First-principles data

At the RPBE on rescaled rev-vdW-DF2 geometries level, Pd in place of one Ta atom 4.2 Å below the Si-terminated TaSi2(10-12) surface (remark: the same calculation in rev-vdW-DF2 missed its lab check on pure metals) shows a Pd-for-Ta substitution energy vs. solid palladium and tantalum of 1.81 eV.
At the PBEsol on rescaled r2SCAN geometries level, interstitial He in NiAl (Pm-3m) (another low site, He next to 2 Ni and 4 Al, 1.43 Å from the nearest ideal Ni site) (remark: not checked against measurements) shows an energy above the r2SCAN ground-state configuration (He coordinated by 1 Ni and 1 Al, ZPE not included) of -0.02 eV.
According to DFT-r2SCAN, an excess Au atom in non-crystalline La2O3 (defect charge -1, energetically preferred site of each cell, arithmetic mean over cells) (remark: this method missed its lab check; a learned potential made the glass) has a minimum interatomic distance to Au of 3.07 Å.
At the harmonic transition-state theory on rev-vdW-DF2 level, the reaction Ti(CH3)Cp2* → Ti(CH3)(Cp)* + (Cp)* on Si/Ti-terminated Ti5Si3(0001) (remark: this method missed its lab check on barriers; the program warned about an electronic state; an adsorbate's ring lies on the surface, and has nearly left its metal; an earlier saddle may be higher) shows a log10(k_1/s⁻¹), forward step, T = 200 °C of 4.7, a log10(k_1/s⁻¹), forward step, T = 300 °C of 6.1 and a log10(k_1/s⁻¹), forward step, T = 400 °C of 7.1.
According to transition-state theory with Eckart tunneling on r2SCAN-D4//ωB97X-D3(BJ), the gas-phase ligand exchange Rh(Me-amd)(CO)2 + AlCl3 → RhCl(CO)2 + Al(Me-amd)Cl2 (Me-amd: N,N'-dimethylacetamidinate) (remark: not checked against measurements; in ωB97M-V at 300 °C it's limited by collisions, so only an upper bound; overstated, as the saddle lies below the reactants; the pair may be trapped as a complex) has a log10 k at 100 °C (high-pressure limit, k in cm³ molecule⁻¹ s⁻¹) of -9.6, a log10 k at 200 °C (high-pressure limit, k in cm³ molecule⁻¹ s⁻¹) of -9.6, a log10 k at 300 °C (high-pressure limit, k in cm³ molecule⁻¹ s⁻¹) of -9.5 and a log10 k at 400 °C (high-pressure limit, k in cm³ molecule⁻¹ s⁻¹) of -9.6.
According to HSE06-D3(BJ)//r2SCAN+rVV10, the reaction N2H4(g) + C2H5* → N2H3* + C2H6(g) (exchange with a surface group; the molecule's H atom bonds to the surface group's C atom, and the rest of the molecule stays on the surface) at a surface Ga atom on GaN (11-20) surface, otherwise clean (H adsorbed on a neighbouring N atom, 1.14 nm² slab cell) (remark: not checked against measurements) has an adsorption energy before reaction (negative if bound) of -2.06 eV, a reaction energy with both reactants and products at infinite separation of -0.43 eV, an energy of reaction from isolated reactants to isolated products, at the best site identified of -1.15 eV, an energy of the adsorbed products relative to the separated reactants, before desorption of -0.86 eV and an E_des (product) of 0.43 eV.
According to DFT-r2SCAN, a Zn atom (bonded to 4 O at 1.90 to 2.04 Å) in amorphous oxide with a metal composition of In:Ga:Zn = 1:2:1 (non-defective cell, melt-quench realization 6) (remark: such values missed their lab check; a learned potential made the glass) has a ⁶⁷Zn C_Q of 24.7 MHz and a η (EFG) of 0.56.
At the PBEsol on rescaled r2SCAN geometries level, a self-supporting film (orientation (001), thickness 1.07 nm) of orthorhombic titanium disilicide (Fddd, orthorhombic) (a < b < c setting, 5 atomic layers thick, ordered Cl adlayer on the top surface at 5.1 atoms/nm², T = 300 K, transport along [1-10]) (remark: not checked against measurements) shows a width-normalised ballistic conductance for a chemical potential shift of -0.2 eV of 5.98 G₀/nm, a width-normalised ballistic conductance for a chemical potential shift of -0.1 eV of 4.90 G₀/nm, a width-normalised ballistic conductance for a chemical potential shift of +0.1 eV of 4.73 G₀/nm and a width-normalised ballistic conductance for a chemical potential shift of +0.2 eV of 5.73 G₀/nm.
According to rev-vdW-DF2, an individual Ge adatom on the TiN(111) slab whose next-layer N sites are saturated with adsorbed NH (remark: not checked against measurements; an idealized termination) has an energy change on adsorbing an isolated atom on the surface (negative if bound) of -3.230 eV.
At the r2SCAN+rVV10 level, the band of the Ge-H stretch of GeH bonded to Ge and two Si (one mode per cell) at the reacting site before the step O-H* + MoO2Cl2 → O-MoO2Cl* + HCl on Si0.5Ge0.5(100) in which the dimer Si carries OH and the dimer Ge carries H, alternating sides along the row (1.2 nm² surface cell) (remark: one random arrangement of the alloy) shows a harmonic normal-mode frequency of 2035 1/cm, a fundamental frequency in the Morse oscillator model of 1954 1/cm and a harmonic wavenumber after deuteration (H → D) of 1449 1/cm.
According to LAK on r2SCAN geometries, MgZnO2:Mo (space group Pmc2₁) with Mo substituting 12.5% of Mg, [Mo_Mg] = 2.6×10²¹ cm⁻³ (ordered alloy, periodic array of neutral dopants, at the undoped r2SCAN lattice, site symmetry 1, no spin-orbit coupling) (remark: not checked against measurements; the host is distorted throughout the cell; another form is close in energy, and other methods may prefer it; the conduction band edge is ill-defined) has a shift on doping of the fourth-lowest level into which the conduction band edge splits (majority spin) of 0.732 eV, a spectral weight of the fourth-lowest level into which the conduction band edge splits (majority spin) of 37 %, a shift on doping of the fifth-lowest level into which the conduction band edge splits (majority spin) of 1.291 eV and a spectral weight of the fifth-lowest level into which the conduction band edge splits (majority spin) of 7 %.
At the r2SCAN+rVV10 level, SiH2(NEt2)2 adsorbed on fluorinated bixbyite Y2O3(111), with 3.1 bridging F per nm² (adsorbed without dissociation, 0.52/nm²) (remark: not checked against measurements) shows an electronic adsorption energy ΔE_ads, exothermic negative of -2.03 eV.
According to PBEsol with a finer k-mesh on r2SCAN+rVV10 geometries, a ferroelectric Pca2_1 Hf0.5Zr0.5O2(001) film sandwiched between Ti-terminated TiN(111) electrodes under short-circuit conditions (8 cation planes thick, ordered alloy, rock-salt TiN strained to fit the film, single domain, polarization counted from cubic fluorite, with Ga in place of all the outermost cations and 1/2 O removed for each outermost cation at its top interface, polarized away from the top interface) (remark: the same calculation in HSE06 missed its lab check; an interface reacted; the film became distorted at an interface) has a Φ_n (P pointing away from the interface) of 1.93 eV, an electron Schottky barrier height with polarization pointing toward the interface of 0.27 eV, a hole barrier Φ_h at the interface with negative bound polarization charge of 2.14 eV and a p-type Schottky barrier with polarisation pointing towards the interface of 3.80 eV.
According to DFT-HSE06, a C atom (bonded to 1 N at 1.47 Å and 3 Si at 1.87 to 1.90 Å; bonded to the added N; 0.7 Å into the 4H-SiC from the interface at the C face (000-1) of 4H-SiC) at a C dangling bond (backed by three Si) with added NH2 (charge 0; 0.6 Å into the amorphous SiO2 from the interface at the C face (000-1) of 4H-SiC) in a stack of SiO2 on 4H-SiC(0001) and (000-1) (remark: one small model of the interface) has a C IAO charge (ground state) of -0.66 e.
According to DFT-HSE06, (O2)_i in a-InZnO (In:Zn = 2:1) (average over sites adjacent to voids) (remark: a learned potential made the glass; not checked against measurements, and a related check on crystals missed) has a correlation energy U of 0.32 eV.
At the r2SCAN on r2SCAN+rVV10 geometries level, an O atom (in C4H12NO3Si; bonded to 2 O; accepting an H bond from O) of the adsorbed product of the step O-SiH2(NEt2)* + O3 → O-SiH2(NEtCHMe-OOOH)* (earlier: SiH2(NEt2)2 binds at O-H and loses NEt2 as HNEt2) on low-cristobalite SiO2 (101) facet terminated by single silanols at 4.9/nm² (surface coverage 0.61 nm⁻²) (remark: the product may have lower forms; less sure, as electrons probably drifted into a level that the hole pulls down) shows an atoms-in-molecules (AIM) charge on O with the core vacancy present and its charge counted of -0.02 e and a Bader electron gain ΔN of the adsorbate in response to core ionization (overestimates the transferred charge) of 0.08.